First-principles data

Boltzmann equation in r²SCAN+rVV10 run on SrSn3S4 (No. 6) finished: mean width of the phonons, as a share of their frequency, at 300 K by the Boltzmann equation in r2SCAN = 8.61 %
Boltzmann equation in r²SCAN+rVV10 run on Hg2ZnSe3 (Cc) finished: mean width of the phonons, as a share of their frequency, at 300 K by the Boltzmann equation in r2SCAN = 8.09 %
Boltzmann equation in r²SCAN run on MgCr2Se4 (No. 12), temperature: 300 finished: mean width of the phonons, as a share of their frequency, at 300 K by the Boltzmann equation in r2SCAN = 1.24 %, share of the lattice thermal conductivity that is tunnelling between modes at 300 K by the Boltzmann equation in r2SCAN = 2.08 %
Boltzmann equation in r²SCAN+rVV10 run on AgSbTe (No. 62), temperature: 300 finished: mean width of the phonons, as a share of their frequency, at 300 K by the Boltzmann equation in r2SCAN = 4.75 %, share of the lattice thermal conductivity that is tunnelling between modes at 300 K by the Boltzmann equation in r2SCAN = 8.10 %
Boltzmann equation in r²SCAN+rVV10 run on Li2Sn2Se3 (No. 166), temperature: 300 finished: mean width of the phonons, as a share of their frequency, at 300 K by the Boltzmann equation in r2SCAN = 13.74 %
Boltzmann equation in r²SCAN run on NaMg(SO4)F·2H2O (No. 11) finished: mean width of the phonons, as a share of their frequency, at 300 K by the Boltzmann equation in r2SCAN = 8.81 %
Boltzmann equation in r²SCAN run on K2CuTaSe4 (No. 70) finished: mean width of the phonons, as a share of their frequency, at 300 K by the Boltzmann equation in r2SCAN = 8.49 %
Boltzmann equation in r²SCAN run on Sr2CaBN3 (No. 123) finished: mean width of the phonons, as a share of their frequency, at 300 K by the Boltzmann equation in r2SCAN = 16.52 %